First-principles data

compound	symmetry	case	method	remark	result
HfZrN2	P-6m2	(11-20) surface, 4.7 Å film	DFT-r2SCAN	-	WF 3.77 eV
Sn5Si3	P-43m	-	PET-OMAD-S (machine-learned potential)	-	compression modulus 51 GPa
Sn2TeS	P4/mmm	-	DFT-PBE	doubtful: it includes the strain energy of another functional's geometry	excess enthalpy over a mechanical mixture of Fm3̄m SnTe and Fm3̄m SnS 81.54 meV atom⁻¹
ScBiAlGaO6	R3	-	WC	-	heat of formation -2.43 eV atom⁻¹
aluminium nitride	Fm3̄m, no. 225	C substituting for N, 1 in 16	DFT-r2SCAN	doubtful	net spin magnetization integrated over the cell 0.344 Bohr magnetons; maximum site-projected spin moment 0.074 Bohr magnetons
La2Ni2In	P4/mbm	(100) surface, 11.3 Å film	DFT-PBEsol	-	WF 2.72 eV
BaPbTi₂O₆	Imm2, no. 44	-	DFT-PBE	-	computed largest gap near EF 2.517 eV; computed highest occupied to lowest unoccupied eigenvalue gap 2.517 eV
L12 Fe₃Pt(111)	Pm3̄m, no. 221	8.5 Å film	DFT-PBE	doubtful: it includes the strain energy of another functional's geometry	E_surf 1.86 J/m2
Hf2Zr2TiN5	R-3m	-	PET-MAD-S 1.6 (machine-learned potential)	-	Hill shear modulus 137.0 GPa; Young's modulus E in the Hill approximation 339.6 GPa; single-crystal elastic constant C11 385.8 GPa; single-crystal elastic constant C12 112.5 GPa; single-crystal elastic constant C13 150.0 GPa; single-crystal elastic constant C33 361.1 GPa
magnesium sulphide(101̄0)	P6₃mc, no. 186	7.0 Å film	DFT-PBEsol	-	ionization potential (IP) 6.64 eV
In2GaP2As	Imm2	(100) surface, 8.3 Å film	DFT-PBE	-	conduction band minimum below the vacuum level 3.94 eV
CaZn₂Sb₂	P3̄m1, no. 164	neutral missing Sb atom, 30-atom cell	DFT-PBE	-	average outward movement of the atoms coordinating the defect site -0.402 angstrom; greatest distance moved by any host atom 0.829 angstrom